Computed values

With DFT-HSE06, we obtain for MnP4O12 (P21/c) a calculated smallest direct band-gap energy Eg,dir of 2.75 eV.
With DFT-r2SCAN, we obtain for intermetallic V5Au (No. 65) a D(EF) with spin-orbit interaction of 0.79 per eV per atom.